First-principles data

crystal; space group; method; result
Zr4CuGaC2; P-6m2; SevenNet-0 (machine-learned potential); ΔE_f -0.64 eV per atom
Cu2Ag; Cmcm; r²SCAN; "mean density of states in a window of roughly ±0.2 eV centred on E_F 0.306 states/eV per atom; direction-averaged Drude plasma frequency 8.444 eV; direction-averaged resistivity scaling figure of merit (ρ_0λ) 7.825 10⁻¹⁶ Ω m²"